Simulation summary

Pd at the Al position in Al2SbAs (P-4m2) (an ordered alloy) was studied in hybrid DFT (HSE06), where its nearest-neighbor Pd-As distance (charge state +1) equals 2.43 Å, its Pd dopant offset from the lattice site at q = +1 equals 0.39 Å, its nearest-neighbor Pd-As distance (charge state 0) equals 2.48 Å, its Pd dopant offset from the lattice site at q = 0 equals 0.27 Å, its nearest-neighbor Pd-As distance (charge state -1) equals 2.51 Å and its Pd dopant offset from the lattice site at q = -1 equals 0.09 Å.